{"compound": "L21 Co2CrAl(110) surface", "method": "DFT (r2SCAN)", "remark": "on (110), next to Co and Cr", "r2SCAN final-state (FS) energy of NH3 split into neighbouring adsorbates [eV]": -1.61}